DFT results

a layer of atomic O on the Cu(111) surface (O at a coverage of 15.8 × 10¹⁸ atoms m⁻²) was studied in r2SCAN+rVV10 on rescaled rev-vdW-DF2 geometries (remark: the same calculation in rev-vdW-DF2 missed its lab check on pure metals; magnetic, but relaxed without spin; metastable, as a structure with a displaced host atom lies over 1 eV lower), where its mean adsorption energy per O atom (O taken from gaseous H2O minus H2, negative if exothermic) equals 2.29 eV.
a layer of atomic O on the Al-terminated γ-TiAl(110) surface (indices of the four-atom cell, 4.4 O atoms/nm²) was studied in r2SCAN+rVV10 on rescaled rev-vdW-DF2 geometries (remark: the same calculation in rev-vdW-DF2 missed its lab check on pure metals; the slab may have a lower magnetic state), where its mean adsorption energy per O atom (O taken from gaseous H2O minus H2, negative if exothermic) equals -2.01 eV.
Within rev-vdW-DF2, a layer of atomic O on the Al/Rh-terminated RhAl(110) surface (O at a coverage of 10.6 × 10¹⁸ atoms m⁻²) (remark: this method missed its lab check on pure metals; the layer reconstructs the surface, and other reconstructions may be lower) is found to have a mean adsorption energy per O atom (O taken from gaseous H2O minus H2, negative if exothermic) of -0.55 eV.
Within r2SCAN+rVV10 on rescaled rev-vdW-DF2 geometries, a layer of atomic O on the Rh(111) surface (O at a coverage of 10.6 × 10¹⁸ atoms m⁻²) (remark: the same calculation in rev-vdW-DF2 missed its lab check on pure metals; the slab may have a lower magnetic state) is found to have a mean adsorption energy per O atom (O taken from gaseous H2O minus H2, negative if exothermic) of 0.66 eV.